monoclinic ordered Ga₀.₂₅Al₀.₇₅As (space group Cm), Al_{As}[0] center (site 1 of 8), 32-site supercell by DFT-r2SCAN → mean radial shift ⟨Δr⟩ of the defect's first neighbours (negative if inward) 0.105 angstrom, max. displacement of host atoms 0.143 angstrom
orthorhombic ZrTa₂N₄ (space group Cmcm), Ta_{Zr}[0] center, 42-site supercell by DFT-r2SCAN → mean radial shift ⟨Δr⟩ of the defect's first neighbours (negative if inward) -0.100 angstrom, max. displacement of host atoms 0.240 angstrom
orthorhombic Sr₂Sb₂O₇ (strontium pyroantimonate) (space group Imma), V_{Sb}[0] center (site 1 of 2), 44-site supercell by DFT-HSE06 → mean radial shift ⟨Δr⟩ of the defect's first neighbours (negative if inward) 0.209 angstrom, max. displacement of host atoms 0.257 angstrom
trigonal ordered Ta₁.₅Nb₁.₅WC₂ (space group P3m1), V_{C}[0] center (next to 6 Ta), 48-site supercell by DFT-r2SCAN → mean radial shift ⟨Δr⟩ of the defect's first neighbours (negative if inward) 0.022 angstrom, max. displacement of host atoms 0.029 angstrom
rhombohedral Ni₃CuS₈ (space group R3̄), V_{S}[0] center (next to 1 Cu, 2 Ni and 1 S), 24-site supercell by DFT-PBEsol → mean radial shift ⟨Δr⟩ of the defect's first neighbours (negative if inward) 0.060 angstrom, max. displacement of host atoms 0.136 angstrom
trigonal ordered InTe₀.₃₇₅Se₀.₅S₀.₁₂₅ (space group P3m1), V_{In}[0] center (site 4 of 8), 48-site supercell by r2SCAN+D3(BJ) → mean radial shift ⟨Δr⟩ of the defect's first neighbours (negative if inward) 0.033 angstrom, max. displacement of host atoms 1.122 angstrom
monoclinic ordered HfSn₀.₅Ge₀.₅O₄ (space group C2/m), V_{Hf}[0] center, 36-site supercell by DFT-r2SCAN → mean radial shift ⟨Δr⟩ of the defect's first neighbours (negative if inward) 0.109 angstrom, max. displacement of host atoms 0.390 angstrom
MgZn6Se7 (space group R3m), neutral Zn vacancy (site 3 of 6), 42-atom cell by DFT-r2SCAN → mean radial shift ⟨Δr⟩ of the defect's first neighbours (negative if inward) -0.073 angstrom, max. displacement of host atoms 0.101 angstrom
tetragonal VCr₂Mn₃ (space group P4/mmm), Vac_{Mn}[0] center (next to 4 Cr and 4 V), 24-site supercell by DFT-r2SCAN → mean radial shift ⟨Δr⟩ of the defect's first neighbours (negative if inward) -0.050 angstrom, max. displacement of host atoms 0.114 angstrom
tetragonal LaZrGe (space group P4/nmm), V_{Ge}[0] center, 24-site supercell by DFT-r2SCAN → mean radial shift ⟨Δr⟩ of the defect's first neighbours (negative if inward) 0.037 angstrom, max. displacement of host atoms 0.075 angstrom
cubic RuPtZnAl (space group F4̄3m), V_{Al}[0] center, 32-site supercell by DFT-r2SCAN → mean radial shift ⟨Δr⟩ of the defect's first neighbours (negative if inward) -0.006 angstrom, max. displacement of host atoms 0.045 angstrom
tetragonal BaMg₈Al₄ (space group I4/mmm), V_{Mg}[0] center (10-fold site), 52-site supercell by DFT-r2SCAN → mean radial shift ⟨Δr⟩ of the defect's first neighbours (negative if inward) -0.021 angstrom, max. displacement of host atoms 0.047 angstrom